Calculated properties

We ran r2SCAN+rVV10 on BaPtTe (P-6m2) and found that its elastic constant (C11) is 131 GPa, its elastic constant (C12) is 79.0 GPa, its elastic constant (C13) is 31.5 GPa, its elastic constant (C33) is 85.9 GPa and its elastic constant (C44) is 29.7 GPa.
We ran r2SCAN+rVV10 on Rb$_4$NaCe$_3$Te$_8$ (R-3m) and found that its nearest neighbours (Ce–Te) is 3.11 Å, its nearest neighbours (Na–Te) is 3.24 Å and its nearest neighbours (Rb–Te) is 3.58 Å.
When Mg$_3$Fe$_2$O$_5$ (P-1) is calculated with r2SCAN+U, the nearest neighbours (Mg–O) is 2.08 Å and the nearest neighbours (Fe–O) is 2.10 Å.
When Fr$_2$K$_4$Fe$_2$O$_5$ (C2/m) is calculated with r2SCAN+U shifted to the HSE06 gap, the onset of direct absorption at 1 per μm is 3.11 eV, the computed onset above band gap is 0.49 eV, the onset of direct absorption at 10 per μm is 3.61 eV, the direct absorption at 589 nm is 0.00 per μm and the efficiency of an ideal solar cell 0.5 μm thick by direct absorption is 2.8 %.
When Y$_4$RuCu$_2$In (R-3m) is calculated with r²SCAN, the resistivity times mean free path along worst axis is 26.7 ×10⁻¹⁶ Ω m².
When CrB-type ZrPt is calculated with r²SCAN, the unscreened plasma energy of free electrons is 3.99 eV, the least unscreened plasma energy over polarisations is 3.38 eV, the lowest plasmon is 13.75 eV, the plasmonic quality −ε1/ε2 at 633 nm is 0.09, the sunlight absorbed by an opaque piece is 43 % and the daylight through a 10 nm film is 28 %.
When Mg$_2$HfO$_4$ (C2/m) is calculated with r²SCAN, the mean electron mass is 0.57 m_e.
We ran r²SCAN on K4MgU3O12 (Im-3m) and found that its nearest neighbours (U–O) is 1.98 Å, its nearest neighbours (Mg–O) is 2.25 Å and its nearest neighbours (K–O) is 2.99 Å.